Computed values

Task: estimate the r²SCAN on HSE06 geometries result for the O-Zr pair ($\mathrm{O_{i}}$–$\mathrm{Zr_{Ga}}$) in beta-Ga$_2$O$_3$ (space group C2/m, monoclinic) (charge 0, spin 1/2, on the Ga site with 6 O at a mean 2.00 Å, about C1 symmetry, nucleus: Zr with 7 O at 2.05 to 2.24 Å, part of the defect, 2.08 Å from the atom with the most spin) (remark: this charge is never the stable one; the isotropic part lacks core polarization; in a test radical the isotropic part was over 25% off the all-electron value).
Answer: axial ⁹¹Zr hyperfine coupling b (A∥ = a + 2b) -0.75 MHz